DFT results

[r2SCAN+rVV10] As3 Ba3 O1 Ta1 (Pnma): density = 5.47 g/cm³, energy above competing phases = -65 meV/atom, cohesive energy = 5.08 eV/atom
[r2SCAN meta-GGA] Hf1 Pd6 Sc1 (P4/mmm): density = 11.38 g/cm³, energy above competing phases = -3 meV/atom, cohesive energy = 5.27 eV/atom, states at Fermi level = 0.24 per eV per atom
[r2SCAN meta-GGA] Co1 O5 Ru1 Sr1 (P2_1/c): density = 5.58 g/cm³, energy above competing phases = 60 meV/atom, cohesive energy = 5.10 eV/atom
[GGA-PBEsol] Cu2 S1 Sn1 Te2 (Imm2): density = 5.90 g/cm³, states at Fermi level = 0.19 per eV per atom
[r2SCAN meta-GGA] Ho4 Na1 S5 (Immm): density = 6.73 g/cm³, energy above competing phases = 1 meV/atom, states at Fermi level = 0.29 per eV per atom
[r2SCAN meta-GGA] Ag1 Pb4 (Ccce): density = 10.68 g/cm³, energy above competing phases = 52 meV/atom, cohesive energy = 2.78 eV/atom, states at Fermi level = 0.49 per eV per atom
[r2SCAN meta-GGA] Al2 Ti3 Zn2 (Cmmm): density = 5.01 g/cm³, energy above competing phases = 13 meV/atom, cohesive energy = 3.82 eV/atom, states at Fermi level = 0.52 per eV per atom
[r2SCAN meta-GGA] Li1 Ni1 Sn2 (R3m): density = 6.43 g/cm³, energy above competing phases = 45 meV/atom, cohesive energy = 3.39 eV/atom, states at Fermi level = 0.28 per eV per atom
[r2SCAN meta-GGA] Ba1 Nb5 O8 (P4/m): density = 6.71 g/cm³, energy above competing phases = -3 meV/atom, cohesive energy = 6.79 eV/atom, states at Fermi level = 0.13 per eV per atom
[r2SCAN+rVV10] Cu2CdSiSe4 (Pmn21): density = 5.48 g/cm³, energy above competing phases = -1 meV/atom, cohesive energy = 3.61 eV/atom
[r2SCAN meta-GGA] Al3 Pd2 Sm1 (P6/mmm): density = 6.91 g/cm³, energy above competing phases = -50 meV/atom, states at Fermi level = 0.40 per eV per atom
[r2SCAN meta-GGA] Ni3 Pr2 Rh1 (R-3m): density = 9.25 g/cm³, energy above competing phases = 34 meV/atom, states at Fermi level = 0.84 per eV per atom
[GGA-PBEsol] ScHfN (P3m1): density = 8.54 g/cm³, energy above competing phases = 82 meV/atom, states at Fermi level = 0.67 per eV per atom
[r2SCAN+U] Cr3 O8 Zn3 (R-3m): density = 5.50 g/cm³, energy above competing phases = 28 meV/atom, states at Fermi level = 0.28 per eV per atom
[r2SCAN meta-GGA] BaAu10Pb (I41/amd): density = 15.16 g/cm³, energy above competing phases = 30 meV/atom, cohesive energy = 3.49 eV/atom, states at Fermi level = 0.35 per eV per atom
[r2SCAN+U+rVV10] Mo1 O5 V1 (P4/n): density = 4.25 g/cm³, energy above competing phases = 21 meV/atom
[r2SCAN meta-GGA] Zn2GeTe4 (I-4): density = 5.59 g/cm³, energy above competing phases = 15 meV/atom, cohesive energy = 2.60 eV/atom
[r2SCAN meta-GGA] perovskite YTiO3 (Pnma): density = 5.33 g/cm³, energy above competing phases = 22 meV/atom, cohesive energy = 7.00 eV/atom
[r2SCAN+rVV10] BaSbSe2F (P-1): density = 5.35 g/cm³, energy above competing phases = -14 meV/atom, cohesive energy = 4.20 eV/atom
[r2SCAN meta-GGA] In1 La3 O6 (Cmc2_1): density = 6.33 g/cm³, energy above competing phases = 29 meV/atom, cohesive energy = 6.33 eV/atom
[r2SCAN meta-GGA] C1 Ta1 V2 (C2/m): density = 9.61 g/cm³, energy above competing phases = 153 meV/atom, cohesive energy = 6.57 eV/atom, states at Fermi level = 0.56 per eV per atom
[r2SCAN meta-GGA] N2 Na1 Ta1 (Fd-3m): density = 8.44 g/cm³, energy above competing phases = 65 meV/atom, cohesive energy = 5.70 eV/atom
[r2SCAN meta-GGA] Hf3GaN (Cmcm): density = 12.60 g/cm³, energy above competing phases = -46 meV/atom, cohesive energy = 6.47 eV/atom, states at Fermi level = 0.47 per eV per atom
[r2SCAN+rVV10] ordered ZnTe0.25S0.75 (Pmn2_1): density = 4.73 g/cm³, energy above competing phases = 35 meV/atom, cohesive energy = 3.14 eV/atom